When the (0001) surface of Al5O8 in P63mc (outermost layer Al, subsurface 4 O) is calculated with r²SCAN, the work function is 6.24 eV.
We ran r²SCAN on the (111) surface of YNi2 in Fd-3m (outermost layer Ni, subsurface Y) and found that its work function is 3.61 eV.
We ran r²SCAN on the (001) surface of Ca2MnPt3Ge4 in P-4m2 (outermost layer a half-occupied layer of Ca, subsurface Pt) and found that its work function is 2.59 eV.
When the (001) surface of Hf2S3 in Cc (outermost layer 3 S, subsurface 3 Hf, 3 S and Hf) is calculated with r²SCAN, the work function is 5.23 eV.
When the (001) surface of BaMg2InGa in I4mm (ending in In over 2 Mg) is calculated with r²SCAN, the work function is 4.18 eV.
When the (111) surface of EuHg in Pm-3m (ending in Eu over Hg) is calculated with r²SCAN, the work function is 2.41 eV.
We ran r²SCAN on the (131) surface of LaNiGe2 in Cmcm (outermost layer Ni, subsurface Ge) and found that its work function is 3.65 eV.
We ran r²SCAN on the (0001) surface of Ho2In in P63/mmc (outermost layer Ho, subsurface HoIn) and found that its work function is 2.59 eV.
We ran r²SCAN on the (110) surface of Ni8Ge in I4/mmm (outermost layer 3 Ni, subsurface 3 Ni) and found that its work function is 4.91 eV.
We ran r²SCAN on the (0001) surface of La5Ti4O15 in P-3c1 (outermost layer La, subsurface 3 O) and found that its work function is 1.96 eV.
When the (211) surface of La2C3 in I-43d (ending in La over C, C, La and C) is calculated with r²SCAN, the work function is 1.71 eV.
We ran r²SCAN on the (021) surface of CuNiS2 in Cmc21 (ending in S over Cu) and found that its work function is 5.75 eV.